Computed values

Within DFT (LDA), Ge2HfO8Zr (I-4m2) is found to have a me* of 0.50 m_0.
vanadium diboride (VB2) (R-3m) (-1.6% uniaxial deformation along [0001]) was studied in SevenNet-0 (machine-learned potential), where its lowest Γ-point phonon frequency excluding acoustic modes (imaginary reported as negative) equals 185.2 cm⁻¹.
Within PET-MAD-S 1.6 (machine-learned potential), Mg3Se2Te (Imm2) is found to have a volume of 28.6 A^3/atom.
Al4PAs2Sb (P-42m) was studied in PET-OMat-S (machine-learned potential), where its lowest Γ-point phonon frequency excluding acoustic modes (imaginary reported as negative) equals 79.85 cm⁻¹, its lattice thermal conductivity at 300 K, averaged over x, y and z equals 32.48 W m⁻¹ K⁻¹, its lattice thermal conductivity perpendicular to the c axis at 300 K equals 32.01 W m⁻¹ K⁻¹, its c-axis κ_lat at 300 K equals 33.41 W m⁻¹ K⁻¹ and its average lattice thermal conductivity of the isotopically pure crystal at 300 K equals 33.10 W m⁻¹ K⁻¹.
Al9Ta2Ti (Fmmm) was studied in DFT-PBEsol (remark: without LO-TO splitting), where its highest phonon wavenumber at q = 0 (without LO–TO splitting) equals 382 cm⁻¹.
Within r²SCAN+D3(BJ), GaO4ScZn (Imma) is found to have a hole effective mass (harmonic mean over directions) of 1.330 m_0.
Al3Ru3W2 (P-6m2) was studied in PET-OMat-S (machine-learned potential), where its volume equals 14.7 A^3/atom.
Within DFT-PBEsol, BaPdZn2 (R-3m) (+3.6% biaxial strain parallel to (0001)) is found to have an electronic density of states near the Fermi level (within about 0.2 eV) of 0.548 states/eV per atom, an average electron speed at the Fermi level of 5.295 10⁵ m/s, an E_strained − E_unstrained of 26.31 meV/atom and an average in-plane stress (tensile positive) of 4.782 GPa.
Within DFT-r2SCAN, NbVW2 (P4/mmm) (remark: without LO-TO splitting) is found to have a highest phonon wavenumber at q = 0 (without LO–TO splitting) of 320 cm⁻¹.
Within DFT-r2SCAN, Y2Sc2InN5 (Immm) is found to have a hole effective mass (harmonic mean over directions) of 0.444 m_0.
InGa6As7 (R3m) was studied in DFT-r2SCAN, where its lowest Γ-point phonon frequency excluding acoustic modes (imaginary reported as negative) equals 33.06 cm⁻¹, its lattice thermal conductivity at 300 K, averaged over x, y and z equals 22.03 W m⁻¹ K⁻¹, its lattice thermal conductivity perpendicular to the c axis at 300 K equals 25.12 W m⁻¹ K⁻¹, its c-axis κ_lat at 300 K equals 15.85 W m⁻¹ K⁻¹ and its average lattice thermal conductivity of the isotopically pure crystal at 300 K equals 22.38 W m⁻¹ K⁻¹.
Within MACE-MPA-0 (machine-learned potential), MgO5Sr4 (I4/mmm) is found to have a lowest Γ-point phonon frequency excluding acoustic modes (imaginary reported as negative) of -231.7 cm⁻¹.
MgPbV (P4/nmm) (4 GPa) was studied in MS-PBEl, where its electronic density of states near the Fermi level (within about 0.2 eV) equals 0.601 states/eV per atom.
Within HISS, LaNiSc2 (P4mm) is found to have a theoretical electronic band gap of 0.00 eV.
Within DFT-PBEsol, GeLi2PbS4 (I-42m) (+2.4% uniaxial deformation along [001]) (remark: without LO-TO splitting) is found to have a highest phonon wavenumber at q = 0 (without LO–TO splitting) of 396 cm⁻¹.
Within DFT-HSE06, Al2InN4Sc (R-3m) (7.5 GPa) is found to have a theoretical electronic band gap of 2.69 eV.
strontium hexafluoroplumbate(IV) (SrPbF6) (R-3) was studied in DFT-r2SCAN, where its unit cell dimension a equals 7.170 Å, its c-axis lattice parameter equals 7.299 Å, its volumetric mass density equals 6.267 g/cm^3 and its mean NN distance equals 2.154 Å.
Hf2PdAl3 (R-3m) (on the lattice of Hf2NiAl3) was studied in DFT-r2SCAN, where its c-axis resistivity scaling figure of merit (ρ0λ) equals 11.47 10⁻¹⁶ Ω m².
LaTaO4 (C2/c) was studied in DFT (LDA), where its theoretical electronic band gap equals 3.99 eV.
Within WC, ZrRuNiMg (F-43m) (on the lattice of ZrRuNiIn) is found to have an electronic density of states near the Fermi level (within about 0.2 eV) of 0.383 states/eV per atom and an average electron speed at the Fermi level of 3.278 10⁵ m/s.
Within SevenNet-l3i5 (machine-learned potential), IrNiTaZn (I-4m2) is found to have a second-order elastic constant C44 of 59.20 GPa and a Poisson's ratio from the Hill-averaged bulk and shear moduli of 0.397.
YCo2BSi (I4mm) (on the lattice of ScCo2BSi) was studied in DFT-r2SCAN, where its ab-plane electron-phonon resistivity at 300 K equals 12.52 μΩ·cm, its phonon-induced electrical resistivity in the c direction at 300 K equals 5.455 μΩ·cm, its λ equals 0.211 and its electronic mean free path at T = 300 K equals 13.88 nm.
Within r²SCAN+rVV10, ZrFe3Co2 (Imm2) is found to have an electronic density of states near the Fermi level (within about 0.4 eV) of 0.784 states/eV per atom, a near-EF spin polarization of -50.78 % and a largest single-site spin moment (m_max) of 3.115 Bohr magnetons.
Hg3La2Sr (P4/mmm) (sheared by +3% between the [100] and [001] axes) was studied in vdW-DF3-opt1, where its electronic density of states near the Fermi level (within about 0.2 eV) equals 1.011 states/eV per atom, its E_strained − E_unstrained equals 2.055 meV/atom and its shear stress component equals 0.753 GPa.
cadmium metaborate (CdB2O4) (Cccm) (+1.6% uniaxial deformation along [100]) was studied in DFT-HSE06, where its theoretical smallest direct gap equals 4.949 eV.
Within DFT-PBEsol, AgMg4Zr (P4/mmm) is found to have a lowest Γ-point phonon frequency excluding acoustic modes (imaginary reported as negative) of 73.36 cm⁻¹.
Within r²SCAN+rVV10, SnPt2S2Se4 (C2/m) is found to have an E_form of -0.51 eV atom⁻¹.
Within DFT-PBEsol, In3AsSb2 (P3m1) (remark: without LO-TO splitting) is found to have a highest phonon wavenumber at q = 0 (without LO–TO splitting) of 203 cm⁻¹.
AlAuHf (F-43m) was studied in v2-sregTM, where its me* equals 0.32 m_0.
Te4AsP3Cl4 (P3m1) was studied in rVV10 (remark: doubtful: it relaxed to a cell whose proportions differ from the given one's by over 8%), where its Hill-averaged shear modulus GH equals 21.29 GPa, its Young's modulus (Voigt–Reuss–Hill average) equals 53.46 GPa, its second-order elastic constant C11 equals 81.88 GPa, its second-order elastic constant C12 equals 20.86 GPa, its second-order elastic constant C13 equals 22.34 GPa and its second-order elastic constant C33 equals 45.10 GPa.
Ta2MoCO2 (Pm) was studied in DFT-r2SCAN, where its mean distance between the oxygen site and the 5 closest atoms equals 2.228 Å.
rhombohedral dibismuth tritelluride (R-3m) (4.5 GPa) was studied in rVV10, where its lowest Γ-point phonon frequency excluding acoustic modes (imaginary reported as negative) equals 47.18 cm⁻¹, its lattice thermal conductivity at 300 K, averaged over x, y and z equals 3.496 W m⁻¹ K⁻¹, its lattice thermal conductivity perpendicular to the c axis at 300 K equals 3.437 W m⁻¹ K⁻¹, its c-axis κ_lat at 300 K equals 3.614 W m⁻¹ K⁻¹ and its average lattice thermal conductivity of the isotopically pure crystal at 300 K equals 3.531 W m⁻¹ K⁻¹. Measurements on Bi2Te3 (R-3m) find a thermal conductivity of 1.45 W/(m K) (300 K, n-type) and a thermal conductivity of 2 W/(m K) (single crystal, 2.3e+19 carriers per cm³, in the basal plane, 300 K, n-type). Measurements on Bi2Te3 (R-3m) at ambient pressure find a thermal conductivity of 0.007 W/(cm K) (along c, 298 K).